formula & space group & case & theory & isotropic part of the nitrogen-14 hyperfine tensor [MHz] & ¹⁴N anisotropic hyperfine constant b (A∥ = a + 2b) [MHz] & ¹⁴N NQCC [MHz] & integrated spin magnetization in the atom's Voronoi volume [electrons] \\
\hline
wurtzite AlN & P6$_3$mc, #186 & native N interstitial neighboring a Ga-on-Al substitution, charge +1, spin 1, about Cs symmetry, nucleus: N with 4 Al at 1.84 to 1.91 Å, 3.63 Å from the atom with the most spin, mean of 2 alike & DD-PBE0 on HSE06 geometries & 2.95 & 0.82 & -0.50 & 0.027 \\